formula	symmetry	case	functional	remark	result
antiperovskite Ba₃SnO	-	-	Meep, on r2SCAN+rVV10	-	wire-grid extinction ratio at 193 nm 3.1 dB; wire-grid transmittance at 193 nm 16 %
BaIn₂Bi	#63	gap: HSE06, wavelength: 193, period: 100, width: 30, height: 150	Meep, on r2SCAN	-	wire-grid extinction ratio at 193 nm 9.0 dB; wire-grid transmittance at 193 nm 27 %
TiV₂O₄	#227	-	Meep, on r2SCAN+rVV10 with the gap of HSE06	-	wire-grid extinction ratio at 193 nm 5.0 dB; wire-grid transmittance at 193 nm 72 %
LaAg₄Ga₂	#65	gap: HSE06, wavelength: 193, period: 100, width: 30, height: 150	an index that was given by hand	with an index that was given by hand	wire-grid extinction ratio at 193 nm 11.7 dB; wire-grid transmittance at 193 nm 23 %; film's refractive index n at 193 nm 1.23; film's extinction coefficient k at 193 nm 1.42
Mn₃Nb₆O₁₁	#164	-	Meep, on r2SCAN+U with the gap of HSE06	-	wire-grid extinction ratio at 193 nm 29.9 dB; wire-grid transmittance at 193 nm 29 %
Cs₄Tl₂O	#166	-	Meep, on r2SCAN	-	wire-grid extinction ratio at 193 nm 0.2 dB; wire-grid transmittance at 193 nm 16 %
Ac2TeSe	R-3m	gap: HSE06, wavelength: 193, period: 100, width: 30, height: 150	an index that was given by hand	with an index that was given by hand	wire-grid extinction ratio at 193 nm 23.8 dB; wire-grid transmittance at 193 nm 28 %; film's refractive index n at 193 nm 1.82; film's extinction coefficient k at 193 nm 1.65
Gd3InO6	R-3	-	Meep, on r2SCAN with the gap of HSE06	-	wire-grid extinction ratio at 193 nm 14.7 dB; wire-grid transmittance at 193 nm 33 %